Calculated properties

Compound  System  Functional  Remark  Area-normalised count of contacts from film hafnium to electrode rhodium [per nm²]  d_min(Hf_film–Rh_electrode) [Å]  Mean contact distance d(Hf_film–Rh_electrode) [Å]
ferroelectric Pca2_1 Hf0.5Zr0.5O2(001) film sandwiched between Rh(110) electrodes under short-circuit conditions  8 cation planes thick, ordered alloy, fcc Rh strained to fit the film, abrupt single-domain model, polarization counted from cubic fluorite, at the interface that the polarization points toward  r2SCAN+rVV10  not checked against measurements  11.4  2.62  3.04